First-principles data

Formula & Symmetry & System & Method & Remark & Result \\
\hline
zinc-blende GeSi & - & Ge-site W, neutral defect with 2 unpaired electrons, host modeled as ordered & PBEsol (partly with r2SCAN force constants) + T-matrix and Boltzmann transport & the same calculation in r2SCAN missed its lab check; leaves out scattering by the defect's spin or reorientation; from a small supercell, whose images affect the defect strongly; the real, disordered material conducts heat much less well & 300 K lattice thermal conductivity at a defect density of 1E17 cm-3 108 W/(m K); lattice thermal conductivity at 300 K for a defect concentration of 1 × 10¹⁸ cm⁻³ 99.9 W/(m K); phononic thermal conductivity at 300 K with 1 × 10¹⁹ defects per cubic centimetre 74.0 W/(m K); lattice thermal conductivity (LTC) with 1 × 10^20 defects/cm^3 at T = 300 K 36.8 W/(m K); lattice thermal conductivity at 300 K for a defect concentration of 1 × 10²¹ cm⁻³ 13.1 W/(m K) \\
clean Si(001)-2×1 & - & reaction Te (adatom) + Si (top layer) → Te (top layer) + Si (adatom) (an adatom's exchange into the top layer), 2.36 nm² cell & RPBE//r2SCAN+rVV10 & not checked against measurements; a structure isn't fully relaxed & activation energy barrier (E$_a$) 1.99 eV; E$_a$,rev 1.22 eV \\
GaAl$_7$N$_8$ & Cm & Fe in an interstitial position, alloy with ordered site occupancies & DFT (r2SCAN) & - & Q$_{Bader}$(Fe), q = +3 1.00 e; Q$_{Bader}$(Fe), q = +2 0.69 e; Q$_{Bader}$(Fe), q = +1 0.37 e; Q$_{Bader}$(Fe), q = 0 -0.04 e; Q$_{Bader}$(Fe), q = -1 -0.44 e \\
α-alumina & - & C-H pair (C$_{Al}$–H$_{i}$), charge -1, spin 1/2, about C1 symmetry, nucleus: Al with 6 O at 1.83 to 2.02 Å, 2.94 Å from the atom with the most spin & hybrid DFT (HSE06) & this charge is never the stable one; the isotropic part lacks core polarization & principal ²⁷Al hyperfine coupling of smallest magnitude 6.44 MHz; intermediate-magnitude principal value of the ²⁷Al hyperfine tensor 6.66 MHz; largest-magnitude principal component of A(²⁷Al) 9.69 MHz \\
reaction Mo((CH3)3CN)2(N(CH3)2)2(g) + 2 BH3(g) → Mo(s) + 2 BH2N(CH3)2(g) + 8/3 CH3CHCH2(g) + 2 H2(g) + N2(g) & - & - & ωB97M-V with measured sublimation enthalpies & this method missed its lab check & change in enthalpy on reaction, ΔH, at 298 K -2.83 eV \\
monoclinic hafnium oxide & P2$_1$/c & Hf-site Al, at the chemical-potential limit giving the lowest formation energy, Δμ(Al) = -6.62 eV, Δμ(Hf) = -9.21 eV (elemental references) & r2SCAN with HSE06 band edges + a polaron self-interaction correction & not checked against measurements & ΔE$_f$(q = 0) with the Fermi energy at the VBM 2.62 eV \\
aqueous reaction of HF$_2$⁻ with the borosilicate glass model cluster Si(OH)$_3$-OB(OH)$_3$⁻ to break the Si-O bond & - & associative attack at 1 molar etchant, with 3 more water molecules included explicitly & ωB97M-V/SMD//B3LYP-D4 & this method missed its lab check; continuum solvation is poor at so high a charge & electronic energy ΔE of the prereaction complex referenced to the free reactants -73.3 kJ mol⁻¹; ΔE‡_el (separated reactants → TS1, Si-F bond formation) -32.7 kJ mol⁻¹; electronic energy change on forming the intermediate adduct from the isolated reactants -44.1 kJ mol⁻¹; electronic energy of the second transition state (Si–O bond breaking with 2 hydrogen transfers) with respect to the isolated reactants -4.6 kJ mol⁻¹; electronic energy of the product complex relative to the isolated reactants -74.5 kJ mol⁻¹ \\
antipolar Pbca-ZrO$_2$ with 6.25% of the host cations replaced by germanium & - & +2% biaxial strain relative to the polar phase's (111) plane, lowest-energy orientation for this phase, one Zr$_{30}$Ge$_2$O$_{64}$ SQS cell & HSE06 on r2SCAN+rVV10 geometries & not checked against measurements; the polar phase is strongly distorted & shift of the highest occupied level from its position in the polar Pca2_1 film, using anion alignment 0.07 eV; lowest unoccupied level relative to that of the polar Pca21 film, aligned at the anions -0.57 eV \\
Cu(111) (clean surface) & - & Al atom (bonded to 2 C and Cl, and to 3 Cu of the surface) of intact adsorbed AlMe2Cl, 1.14 nm⁻² coverage & r2SCAN+rVV10 & - & d(Al–C) 1.97 Å; d(Al–Cl) 2.28 Å; shortest Al–Cu_surf bond distance 2.63 Å; maximum bond length r$_{max}$(Al–Cu_surf) 2.80 Å; Δz above the uppermost heavy atom of the adsorbate-free surface 2.3 Å \\
gaseous BaBr⁺ & - & singlet, cation of: barium monobromide & ωB97X-D3(BJ) & - & net atomic charge of barium in the Hirshfeld scheme 1.31 e; net atomic charge of bromine in the Hirshfeld scheme -0.31 e \\
gaseous MoCp(NO)⁻ & - & quartet, anion of: (cyclopentadienyl)(nitrosyl)molybdenum & r2SCAN-D4//ωB97X-D3(BJ) & the doublet is spin-contaminated, so the true gap may differ much & doublet–quartet electronic energy gap (E$_D$ − E$_Q$) 0.36 eV \\
solution-phase equilibrium H$_3$SiO$_4$⁻ + [Sr(H$_2$O)$_9$]²⁺ ⇌ [Sr(H$_3$SiO$_4$)(H$_2$O)$_6$]⁺ + 3 H$_2$O (solvent: water) & - & ligand, in any protonation state: silicate & ωB97M-V/SMD//B3LYP-D4 with 12 explicit outer waters & this method missed its lab check; the method's mean absolute error on like measurements is 1.8 log units & log10 of the stability constant at 25 °C -2.0; standard Gibbs free energy change for the reaction at 25 °C 11.3 kJ mol⁻¹ \\
S vacancy near the a-SiO$_2$/monolayer-MoS$_2$ interface & - & 1.5 Å into the monolayer MoS2 from interface 1, total charge +2, reaction: H in the S vacancy + H on a nearby anion → the vacancy + H2 & r2SCAN+rVV10 + transition-state theory with a kT/h prefactor & one path at one site in one model; the H2 is bound to the site; not checked against measurements & log10(k$_f$/s⁻¹) with zero-point energy correction at 125 °C 10.3; log10(k$_f$/s⁻¹) with zero-point energy correction at 400 °C 11.6 \\
gas-phase dissociative ionization e⁻ + TiF3(NMe2) → TiF2(NMe2)⁺ + F + 2 e⁻ & - & - & r2SCAN-D4//ωB97X-D3(BJ) & not checked against measurements & 0 K thermochemical limit for the reaction 13.34 eV \\
pseudomorphic In$_{0.5}$Ga$_{0.5}$P layer on a GaAs(001) substrate & - & Ga atom (bonded to 4 As at 2.45 Å; 9.2 Å into the GaAs from the interface) in a stack & HSE06 ΔSCF & atoms' shifts narrowly missed their lab check; one small model of the interface; the alloy is an ordered stand-in & Ga 2p binding energy shift relative to the average inside the GaAs layer -0.01 eV \\
hexagonal boron nitride & - & B-site Gd & hybrid DFT (HSE06) & - & r$_{min}$(Gd–N), charge state q = +1 2.12 Å; Gd off-site displacement, q = +1 1.27 Å; r$_{min}$(Gd–N), charge state q = 0 2.11 Å; Gd off-site displacement, q = 0 1.08 Å; r$_{min}$(Gd–N), charge state q = -1 2.14 Å; Gd off-site displacement, q = -1 1.14 Å \\